Within MS0, BaGaAlSe4 (P4/nbm, tetragonal) is found to have a V/N of 29.7 Å³ per atom.
Within WC, Rb3LaCl6 (R-3) is found to have a G_VRH of 4.60 GPa, an aggregate Young's modulus Y (VRH) of 12.52 GPa, a C11 of 26.15 GPa, a C12 of 16.20 GPa and a C13 of 10.82 GPa.
Within DFT-r2SCAN, ordered Cd0.5Zn0.5S0.75Te0.25 (R3m, rhombohedral) (biaxial ε∥ = -1%, (0001) plane) (remark: without LO-TO splitting) is found to have a maximum zone-center phonon frequency (no LO-TO splitting) of 333 cm^-1.
Within GFN1-xTB (tight binding), Ga5AlP2As4 (R3, rhombohedral) (+2.4% [1-100] uniaxial strain) is found to have an E_strain of 3.381 meV atom⁻¹ and a uniaxial stress (tension positive) of 1.943 GPa.
Within PBEsol+D3(BJ)-ATM, GaAlBN3 (Imm2, orthorhombic) is found to have a low-frequency dielectric constant of 11.4.
Within MACE-MPA-0 (machine-learned potential), Cd4Zn2SeS3Te2 (C2) (remark: without LO-TO splitting) is found to have a maximum zone-center phonon frequency (no LO-TO splitting) of 258 cm^-1.
Within r2SCAN+rVV10, RhSn2 (Fm-3m) is found to have a density of states within about 0.2 eV of the Fermi energy of 0.357 states/eV per atom and a Fermi velocity averaged over the Fermi surface of 9.018 10⁵ m/s.
ordered Sr2Zn0.5Mg0.5 (P4/mmm, tetragonal) was studied in DFT-PBEsol, where its density of states within about 0.2 eV of the Fermi energy equals 0.872 states/eV per atom, its G_VRH equals 12.42 GPa, its aggregate Young's modulus Y (VRH) equals 30.39 GPa, its C11 equals 35.27 GPa, its C12 equals 7.84 GPa and its C13 equals 12.93 GPa.
Within DD-PBE0, BeCd3SeTe3 (Cm) is found to have a calculated Eg^dir of 1.600 eV.
Within DFT-PBEsol, CdPb2S3 (Immm, orthorhombic) (biaxial ε∥ = +0.8%, (001) plane) is found to have an E_strain of 1.056 meV atom⁻¹ and an average in-plane stress (σxx + σyy)/2 (tensile > 0) of 0.887 GPa.
Within AK13, SrAlGaGe2O8 (P3, trigonal) (remark: doubtful) is found to have a directionally averaged hole effective mass (harmonic mean) of 8.197 m_e.
Within SevenNet-0 (machine-learned potential), Hf2CSe MAX phase is found to have a G_VRH of 73.81 GPa, an aggregate Young's modulus Y (VRH) of 190.1 GPa, a C11 of 240.6 GPa, a C12 of 85.73 GPa, a C13 of 102.3 GPa and a C33 of 286.7 GPa.
YZn3Cu2 (Cmmm) was studied in EV93, where its density of states within about 0.2 eV of the Fermi energy equals 0.487 states/eV per atom.
ordered Cs0.5Rb0.5LiHgS2 (Cmm2, orthorhombic) was studied in DFT-r2SCAN (remark: without LO-TO splitting), where its maximum zone-center phonon frequency (no LO-TO splitting) equals 387 cm^-1.
NbVSe5 (C2, monoclinic) was studied in DFT (LDA), where its density of states within about 0.4 eV of the Fermi energy equals 0.605 states/eV per atom.
Within DFT-r2SCAN, Ni2Cd3 (P-3m1, trigonal) (using the Pd2Cd3 cell parameters) is found to have a lowest optical phonon frequency at Γ (imaginary shown as negative) of 66.93 cm^-1.
Ni2P (I4/mcm) (at 8 GPa) was studied in CHGNet 0.3.0 (machine-learned potential) (remark: doubtful: it relaxed to a cell whose proportions differ from the given one's by over 8%; without LO-TO splitting), where its maximum zone-center phonon frequency (no LO-TO splitting) equals 359 cm^-1.
ZrMo2O8 (Pmn21) (+1.6% biaxial strain in the (001) plane) was studied in r2SCAN+D3(BJ)-ATM, where its one-third of the trace of the high-frequency dielectric tensor equals 3.406 and its directionally averaged long-wavelength refractive index equals 1.845.
Within Stillinger-Weber (force field), Zn3Hg3Se5Te (P3m1, trigonal) is found to have a bulk modulus of 59 GPa.
Li2GeMoN4 (I-4) (+1% biaxial strain in the (001) plane) was studied in DFT-r2SCAN, where its E_strain equals 0.763 meV atom⁻¹ and its average in-plane stress (σxx + σyy)/2 (tensile > 0) equals 1.019 GPa.
Pd7Zn (Fm-3m, cubic) was studied in DFT-r2SCAN, where its lowest optical phonon frequency at Γ (imaginary shown as negative) equals 81.54 cm^-1.
Within DFT-r2SCAN, Hf2Mo2CN3 (P4/mmm, tetragonal) is found to have a V/N of 11.0 Å³ per atom.
Sr2AlNbO6 (Fm-3m) was studied in DFT-PBEsol, where its VRH Poisson's ratio equals 0.242, its longitudinal sound speed in the polycrystalline material equals 7.724 km s⁻¹, its aggregate shear-wave velocity VS equals 4.508 km s⁻¹ and its Debye temperature from elastic constants equals 655.3 K.
ordered In0.75Al0.25As0.5Sb0.5 (Cmm2, orthorhombic) was studied in DFT-HSE06, where its largest As–ligand distance in the first coordination shell equals 2.683 angstrom.
Within DFT-r2SCAN, TaIrCoNi (I-4m2) is found to have a formation energy from the elements of -0.32 eV atom⁻¹.
Ni2AuGa (Fm-3m) was studied in DFT (LDA), where its V/N equals 12.6 Å³ per atom.
ordered Al0.5Ga0.5P0.375As0.5Sb0.125 (Pm, monoclinic) was studied in DFT (LDA) (remark: doubtful: it includes the strain energy of another functional's geometry), where its formation energy from the elements equals -0.37 eV atom⁻¹.
PdCuGa2 (Fm-3m) was studied in DFT-r2SCAN, where its formation energy from the elements equals -0.28 eV atom⁻¹.
Within PET-OMat-S (machine-learned potential), NiIr7 (Fm-3m, cubic) is found to have a V/N of 14.2 Å³ per atom.
Within r2SCAN+D3(BJ)-ATM, Li2MgBr2Cl2 (Cmmm) is found to have a maximum phonon frequency at Γ (simulation cell) of 358.9 cm^-1.
Within PET-OMat-S (machine-learned potential), NbRuIrCo (Pmmm, orthorhombic) is found to have a V/N of 14.1 Å³ per atom.
InSn3C3N (Pm) was studied in B1WC, where its calculated Eg^dir equals 1.417 eV.